DFT results

2H-SiC in P63mc, started as wurtzite by PET-OMat-S (machine-learned potential) -> total energy with respect to the P63mc structure 5.96 meV per atom